DFT results

| Formula | System | Theory | Remark | 0 K dissociation energy [eV] |
|---|---|---|---|---|
| the gas-phase dissociation WF3(OH)⁺ → WF2(OH)⁺ + F | - | ωB97M-V//ωB97X-D3(BJ) | not checked against measurements; a ground state's spin is unsure; spin-contaminated | 4.78 |
| the gas-phase dissociation SnH3(tBu)⁺ → SnH2(tBu)⁺ + H | - | ωB97M-V//ωB97X-D3(BJ) | not checked against measurements | 1.83 |
| unimolecular decomposition RhH(CO)2⁻ → H + Rh(CO)2⁻ in vacuum | - | ωB97M-V//ωB97X-D3(BJ) | not checked against measurements; unsure, as CCSD(T) disagrees | 2.19 |
| unimolecular decomposition WFCl5⁻ → F + WCl5⁻ in vacuum | - | ωB97M-V//ωB97X-D3(BJ) | not checked against measurements; far from the other functionals | 4.42 |
| SnCl2⁻ + H2O dissociation channel of gas-phase SnCl2(OH2)⁻ (a loose complex of fragments) | - | ωB97M-V//ωB97X-D3(BJ) | not checked against measurements | 0.44 |
| the gas-phase dissociation Ru(C6H6)(chd)⁺ → Ru(chd)⁺ + C6H6 | chd: 1,3-cyclohexadiene | ωB97M-V//ωB97X-D3(BJ) | not checked against measurements | 2.93 |
| gas-phase dissociation Hf(SiMe3)(OMe)3⁻ → Hf(SiMe3)(OMe)2⁻ + OCH3 | - | ωB97M-V//ωB97X-D3(BJ) | not checked against measurements; the ion is at best metastable; a dipole-bound anion wouldn't show in this basis | 4.68 |
| gas-phase dissociation GeCl3(OiPr)⁺ → GeCl2(OiPr)⁺ + Cl | - | ωB97M-V//ωB97X-D3(BJ) | not checked against measurements; the ion is at best metastable | 1.85 |
| reaction GaHF2⁺(g, rearranged) → GaF2⁺(g) + H(g) | - | ωB97M-V//ωB97X-D3(BJ) | not checked against measurements | 2.56 |
| the gas-phase dissociation SnH3Cl⁻ → SnH3⁻ + Cl | - | ωB97M-V//ωB97X-D3(BJ) | not checked against measurements | 2.65 |
| gas-phase elimination of an atomic iodine anion from TeI3⁻ to leave TeI2 | - | ωB97M-V//ωB97X-D3(BJ) | not checked against measurements | 1.31 |
| AsH2⁺ → AsH⁺ + H (gas phase) | - | ωB97M-V//ωB97X-D3(BJ) | not checked against measurements | 3.06 |